Simulation summary

At the r2SCAN+rVV10 level, the band of the bend of OH bonded to Hf (mixed with the bend of OH bonded to Hf and Si; Hf-O stretch of OH bonded to Hf; the lower in wavenumber of 2 such; one mode per cell) at the reacting site after the step Hf-O-H* + SiMe3(NMe2) → Hf-O-SiMe3* + HNMe2 (earlier: HfCl4 binds at O-H and loses Cl as HCl, then H2O replaces the grafted group's Cl with OH, releasing HCl (three times)) on hydroxylated (101) face of α-cristobalite SiO2 with 4.9 OH nm⁻² present as single silanols (lateral cell size 1.6 nm²) (remark: the product may have lower forms; less sure, as it couples to atoms that were held) shows a weight of the assigned motion in the band of 31 %.